DFT results

amorphous phase of InGaZnO4 (3 K/ps quench), O atom (bonded to 2 In, 1 Ga and 1 Zn; 3.77 Å from the defect) at an O vacancy holding one H (charge +1; as H on metal; the missing O was bonded to 1 In, 1 Ga and 2 Zn; nearest metals Zn at 1.7 Å, Zn at 1.8 Å, Ga at 2.1 Å, In at 3.0 Å and Zn at 3.2 Å) / r²SCAN (remark: such values missed their lab check; a learned potential made the glass; includes a lasting rearrangement of the glass) / ¹⁷O quadrupole coupling constant (C_Q) -1.45 MHz / quadrupolar asymmetry 0.79
amorphous In-Zn oxide (In:Zn = 1:5), O atom (bonded to 4 Zn at 1.95 to 2.10 Å), defect-free, quenched sample 2 / r²SCAN (remark: such values missed their lab check; a learned potential made the glass) / ¹⁷O quadrupole coupling constant (C_Q) -1.67 MHz / quadrupolar asymmetry 0.77